DFT results

* FePdNi3 [P-1]: HSE12s calculated Eg 0.00 eV
* Bi2S2Se(1 0 0) surface [Immm], 12.2 Å film: HISS (remark: doubtful: the cells may differ in a second way, such as a distortion that only some of them made, so their differences needn't come from the stated change) calculated Eg 2.12 eV
* Pt4CuGa [C2/m]: HSE calculated Eg 0.00 eV
* BiAs3S6 [P21/m], nanosheet, 1 layer: N12 calculated Eg 0.92 eV